Computed values

Formula, System, Method, Remark, Mean bond length of Gd [Å]
tetragonal P42/nmc HfO2 with Gd substituting 12.5% of the cation sites and charge-compensating vacancies on 3.12% of the O sites, "polar-phase (001) in-plane lattice, ε_∥ = -2%, this phase in its lowest-energy epitaxial orientation, single quasirandom Hf28Gd4O62 supercell", r²SCAN+rVV10, "the tetragonal cell is distorted, and is tetragonal only on average", 2.349